DFT results

LDA run on 1T-SnSe2 in P-3m1, sheet, 1 layer finished: ionization potential = 6.18 eV
PET-OMat-S (machine-learned potential) run on monoclinic ordered Sn1.5Si3.5C in Cm finished: elastic Debye temperature θ_D = 301.1 K